[HISS] near-interface regular Ga–O bond, a-Al2O3 on a-InGaZnO4, 2.3 Å into the amorphous InGaZnO4 from interface 1, total charge 0, reaction: among the atoms of Ga-O + H2, a step that breaks Ga-O, In-O, In-O, In-O, Zn-O, Zn-O, Zn-O, O-Al and H-H and forms In-O, In-O, Zn-O, Zn-H, Zn-O, O-H and O-Al (remark: one path at one site in one model; a more direct path may be much lower; may include a change elsewhere in the stack; not checked against measurements): transition-state energy relative to the isolated neutral site and gas-phase H2 = 1.53 eV
[rev-vdW-DF2] CH3CCH adsorbed on Al-terminated Al3Ti(110): shortest interfacial C–Al bond, adsorbate C to surface Al = 2.05 Å, shortest interfacial C–Ti bond, adsorbate C to surface Ti = 2.20 Å, longest carbon-hydrogen bond length in the adsorbate = 1.11 Å, largest C-C bond length inside the adsorbate = 1.53 Å
[PBE0-D3(BJ)/SMD//B3LYP-D4] attack of an F⁻ ion on Ge(GeH3)F2–H (a cluster mimicking germanium) with Ge–H bond cleavage under aqueous conditions, extra explicit waters: 3, etchant: 1 M, mechanism: associative (remark: this method missed its lab check; ωB97M-V's barriers for Ge and SiGe are far above those from measured etch rates): activation free energy at 25 °C (largest rise from the reactants or any earlier minimum) = 134.6 kJ/mol, log10 of the pseudo-first-order Eyring rate constant per bond in s⁻¹ at 25 °C and 1 mol/L etchant = -10.8
[G0W0@r2SCAN + r2SCAN relaxation energies] cuprite (Cu2O), sodium interstitial (Na_i) (remark: a lower state may be missing; spin-orbit coupling matters here, and is left out; the carriers probably lie mostly on the host's atoms; not converged with the cell's size; not checked against measurements): (+1/0) defect level above the top of the valence band = 1.28 eV
[r2SCAN+rVV10] Si(100)-(2×1):H with one H per dimer atom, reaction Si-H* + RuCpEt(CO)2 → Si-Et* + RuH(C5H5)(CO)2 (RuCpEt(CO)2 = dicarbonyl(cyclopentadienyl)(ethyl)ruthenium), cell footprint 1.18 nm²: d_TS(Si–C) of the bond formed in the reaction = 2.12 Å, d_TS(Ru–H) of the bond formed in the reaction = 3.21 Å, Si–H separation at the saddle point for the bond that breaks = 1.55 Å, lower bound for the imaginary normal-mode frequency of the first-order saddle point = 93 1/cm
[LAK on r2SCAN geometries] non-crystalline InGaZnO4 formed by cooling at 3 kelvin per picosecond, In atom (bonded to 6 O; 3.36 Å from the defect) at an O vacancy holding two H (charge +2; as one H on metal and a hydroxyl; the missing O was bonded to 2 In and 1 Ga; nearest metals Ga at 1.9 Å, In at 2.0 Å, In at 2.3 Å, Ga at 3.3 Å and Zn at 3.6 Å) (remark: such values missed their lab check, which had only other elements; a learned potential made the glass): nuclear quadrupole interaction constant C_Q(¹¹⁵In) = -329 MHz
[a collision-limit estimate on r2SCAN-D4//PBE0-D3(BJ)] gas-phase reaction Y(vinyl)Cl2 → YCl2 + vinyl (remark: not checked against measurements): log10 k_∞ (s⁻¹), upper bound, 200 °C = -17.3, log10 k_∞ (s⁻¹), upper bound, 300 °C = -11.0, log10 k_∞ (s⁻¹), upper bound, 400 °C = -6.6
[scalar-relativistic PBE0] cobalt–tellurium neutral-atom pair in isolation, lowest electronic state found, relative to the separated-atom limit (remark: not checked against measurements): pair potential V(r) at r = 0.7 Å = 655.1 eV, pair potential V(r) at r = 0.8 Å = 402.0 eV, pair potential V(r) at r = 0.9 Å = 253.4 eV, pair potential V(r) at r = 1 Å = 159.2 eV, pair potential V(r) at r = 1.1 Å = 99.10 eV, pair potential V(r) at r = 1.2 Å = 62.93 eV
[r2SCAN] titanium-doped R3m InGaZnO4 with a dopant concentration of 3.1×10²¹ cm⁻³ (25% of the indium sites), periodically doped crystal, Ga and Zn segregated by layer, neutral dopants, cell held at the pristine r2SCAN size and shape, no spin-orbit interaction (remark: the same calculation in HSE06 missed its lab check; dopant states pin the Fermi level, so the carrier count is an estimate): free-carrier optical mass for light polarised along c (rigid-band host, equal electron concentration) = 0.360 m₀, m_opt,⊥c (undoped host, RBA, matched electron concentration) = 0.358 m₀
[r2SCAN+rVV10] wurtzite Al0.67Sc0.33N with P on 2.08% of the anion sites, stress-free, one quasi-random Al32Sc16PN47 cell: static dielectric tensor component ε_11 = ε_22 at constant strain (3 ∥ c) = 9.64, low-frequency dielectric constant for E ∥ c, clamped cell = 13.43
[PBEsol] a 3-atom In cluster on graphene, unreacted with the surface (remark: the same calculation in r2SCAN+rVV10 missed its lab check): energy of the heaped or upright form less the flat-lying form = 0.04 eV
[HSE06 ΔSCF on r2SCAN+rVV10 geometries] dehydrated a-SiO2 (strained, exposed Si sites, 1.4 free OH nm⁻²), Si atom (in SiH3; bonded to 3 H, and to O of the surface) of reacted trisilylamine (split into H6NSi2 (on Si) and SiH3 (on O)), coverage 0.69 × 10¹⁴ cm⁻² (remark: not checked against measurements; one small patch, and a learned potential made the glass; the surface is metastable, as it has a lower form; other products may be lower): Si 2p3/2 core-electron binding energy shift (ΔCEBE) relative to Si attached to 3 H and N in an isolated SiH3(NSi2H6) molecule = 0.13 eV
[DD-PBE0 on HSE06 geometries] zinc-blende InP [No. 216], indium vacancy (V_In), charge -2, spin 1/2, about C3v symmetry, nucleus: P with 3 In at 2.56 Å, with the most spin (remark: the isotropic part lacks core polarization): isotropic component of the phosphorus-31 hyperfine tensor = 258 MHz, dipolar ³¹P hyperfine coupling T (A∥ = A_iso + 2T) = 218 MHz
[ωB97X-D3(BJ)] gaseous ReO(NMe2)⁻, doublet, anion of: (dimethylamido)oxorhenium: zero-point energy = 2.281 eV
[CCSD(T)//ωB97X-D3(BJ)] the gas-phase oxygen transfer WOCl4 + CO → WCl4 + CO2 (remark: the same calculation in ωB97M-V missed its lab check on activation energies; a far lower saddle may exist; strong spin-orbit coupling is left out; its basis overbinds saddles with such heavy atoms, so the barrier is probably too low): enthalpy of activation at 298 K (triplet pathway, from separated reactants) = 352.0 kJ/mol
[HISS] an N dangling bond (backed by two Si) near the interface of Si3N4 on Si(001), 0.1 Å into the Si from interface 2, total charge +1, reaction: N-H → bare N + H in a nearby bond (remark: one path at one site in one model; the products have a lower arrangement; not checked against measurements): energy of the final state relative to the neutral passivated site alone and a hole at the valence edge of Si = 2.61 eV
[PBEsol] rutile polymorph of TiO2, (101) film strained 25% of the way to the lattice of SnO2, space group P1, the ideal rutile cell's axes, single domain at 0 K and fixed strain (remark: the same calculation in r2SCAN+rVV10 missed its lab check; its symmetry isn't settled; undoped rutile TiO2 comes out much too soft): secant permittivity along the film normal between ±1 MV/cm = 409, out-of-plane induced polarization at 1 MV/cm (stiffer sense) = 36.07 μC/cm2, energy density ∫E dP on charging to 1 MV/cm in the stiffer of the two out-of-plane directions = 12.12 J/cm³
[r2SCAN on r2SCAN+rVV10 geometries] bare W(110), surface W atom (bonded to 10 W, and to Cl of the adsorbate; level with the adsorbate-free surface's top heavy atom; one of 3 alike) beside the adsorbed product of the step MoO2Cl2 → MoO2Cl* + Cl*, coverage 0.88 per nm² (remark: the product may have lower forms): ground-state partial charge on W from Bader analysis = 0.12 e, q_Bader(W) with the core hole (hole charge included) = -0.43 e, range (max − min) of W 4f7/2 shifts over like atoms in the initial-state approximation = 0.08 eV
[HSE06 on r2SCAN geometries] CdTe [No. 216], magnesium on the cadmium sublattice at the Cd-core 30° Shockley partial dislocation, Burgers vector 1/6⟨112⟩, line along ⟨110⟩, glide plane (111), core structure: glide set, unreconstructed, one defect per 18.5 Å of line (remark: not checked against measurements): stable q (core site, E_F − E_V = E_g/2) = 0.00 e, thermodynamically stable defect charge state in bulk, midgap Fermi level = 0.00 e
[CCSD(T)//PBE0-D3(BJ)] gas-phase reaction ZnHCl → ZnH + Cl: bond dissociation enthalpy at 298 K = 457.1 kJ/mol
[rev-vdW-DF2] cyclo-CH2CH2CH2CH2CH2 adsorbed on Mo(110): ΔZPVE on adsorption = -0.06 eV, adsorbate net charge from Bader charge analysis = -0.07 e, work function change upon adsorption at one adsorbate per 1.12 nm² = -0.63 eV, harmonic ν_max of the adsorbate = 2998 1/cm
[r2SCAN] amorphous Ga2O3, Ga atom (bonded to 5 O; 3.82 Å from the defect) at an O vacancy (charge +2; the missing O was bonded to 3 Ga; nearest metals Ga at 2.4 Å, Ga at 2.5 Å, Ga at 2.6 Å, Ga at 3.5 Å and Ga at 3.5 Å) (remark: not checked against measurements; a learned potential made the glass; includes a lasting rearrangement of the glass; without the cell's charged background, about 0.2 eV higher per unit of positive charge; with the core hole its sign may differ): initial-state chemical shift of the Ga 1s binding energy from its mean in the defect-free film = -0.01 eV, defect-induced initial-state shift in the Ga 1s binding energy of the same atom = 0.27 eV
[ωB97M-V/C-PCM//B3LYP-D4 with no outer waters and a literature proton hydration energy] aqueous half-reaction [Fe(NH3)4(H2O)2]³⁺ + e⁻ ⇌ [Fe(NH3)4(H2O)2]²⁺ (remark: the same calculation in ωB97M-V/SMD missed its lab check; a species may have a lower form): standard reduction potential vs. SHE = 1.72 V
[a collision-limit estimate on PBE0-D3(BJ)] gas-phase reaction Zn(NMe2) → Zn + NMe2 (remark: not checked against measurements): log10 k_∞ (s⁻¹), upper bound, 200 °C = 11.1, log10 k_∞ (s⁻¹), upper bound, 300 °C = 11.8, log10 k_∞ (s⁻¹), upper bound, 400 °C = 12.3
[r2SCAN] amorphous In-Ga-Zn-O (In:Ga:Zn = 3:1:2), In atom (bonded to 5 O; 3.32 Å from the defect) at an O vacancy holding two H (charge 0; as two H on metals; the missing O was bonded to 2 In and 1 Ga; nearest metals In at 1.8 Å, Ga at 2.1 Å, In at 2.4 Å, Ga at 3.1 Å and Zn at 3.4 Å) (remark: such values missed their lab check, which had only other elements; a learned potential made the glass; includes a lasting rearrangement of the glass): nuclear quadrupole interaction constant C_Q(¹¹⁵In) = -121 MHz, electric field gradient asymmetry parameter = 0.52
[B2GP-PLYP-D3(BJ)//ωB97X-D3(BJ)] gas-phase dissociative ionization e⁻ + MoCp(allyl)(CO) → Mo(allyl)(CO)⁺ + Cp + 2 e⁻ (remark: not checked against measurements; a ground state's spin is unsure): E_th (thermochemical, 0 K) = 11.50 eV
[PBEsol on rescaled r2SCAN geometries] RuSi [No. 221], isolated 0.82 nm thick (110) slab, thickness 4 ML, temperature 300 K, current direction [001] (remark: not checked against measurements): ballistic conductance per unit width at E − E_F = -0.2 eV = 8.28 G₀/nm, ballistic conductance per unit width at E − E_F = -0.1 eV = 8.55 G₀/nm, ballistic conductance per unit width at E − E_F = +0.1 eV = 8.57 G₀/nm, ballistic conductance per unit width at E − E_F = +0.2 eV = 8.40 G₀/nm
[ωB97M-V/SMD//B3LYP-D4] third transition state in the aqueous cleavage of the Si-O bond of Si(OH)3-OGe(OH)3 (a cluster model of SiGe's oxide) by acid hydrolysis with H3O⁺, 3 further explicit waters, etchant at 1 mol/L, associative path; at this point: Si-O breaks: Wiberg bond order (WBO) of the silicon–oxygen bond to the leaving group = 0.21, q_IAO(central Si) = 1.92 e, IAO atomic charge on the departing O atom = -0.81 e
[optB88-vdW//rev-vdW-DF2] SiBrCl3(a) → SiCl3(a) + Br(a) on the Si-terminated (112) face of the tetragonal polymorph of WSi2 (remark: the same calculation in rev-vdW-DF2 missed its lab check): activation energy from the adsorbed reactant = 0.39 eV, transition-state level on the energy profile, with the gas-phase reactant as zero = -0.17 eV
[ωB97M-V/SMD//B3LYP-D4] reaction of the OH⁻ anion with NbO(OH)2–ONbO(OH)2 (model compound for Nb2O5) that cleaves the Nb–O linkage in water, microsolvated by 3 additional H2O, c(etchant) = 1 mol/L, bond hydrolysis (remark: this method missed its lab check; the metal has fewer neighbors than in many solids, so may react far more easily than its film; the metal may hold too few waters; ωB97M-V's barriers on metals are below measured ones; forms with a further bridge, which can be much lower, were left out): activation free energy at 25 °C (largest rise from the reactants or any earlier minimum) = 62.1 kJ/mol, log10 of the pseudo-first-order Eyring rate constant per bond in s⁻¹ at 25 °C and 1 mol/L etchant = 1.9
[ωB97X-D3(BJ)] ligand redistribution NbBr5(g) + Al(CH3)3(g) → Nb(CH3)Br4(g) + Al(CH3)2Br(g): new Nb–C bond length in the first product = 2.14 Å, Mayer bond order of the new Nb-C bond in the first product = 1.14, Hirshfeld atomic charge of niobium in product 1 = 0.66 e, Al–Br internuclear separation for the new bond in the second-listed product = 2.27 Å, Al-Br Mayer BO (bond formed, product 2) = 1.12, Hirshfeld partial charge q(Al) in the second product = 0.55 e
[ωB97M-V/C-PCM//B3LYP-D4] cleavage of the Sn-O bond in Sn(OH)3-OSi(OH)3 (a model cluster for Sn silicate) by aqueous HF, 3 additional explicit waters, etchant concentration 1 mol L⁻¹, via initial coordination of the entering ligand to the metal, not the lowest route located (remark: this method missed its lab check; the metal has fewer neighbors than in many solids, so may react far more easily than its film; the metal may hold too few waters; ωB97M-V's barriers on metals are below measured ones; forms with a further bridge, which can be much lower, were left out): activation free energy at 25 °C (largest rise from the reactants or any earlier minimum) = 51.6 kJ/mol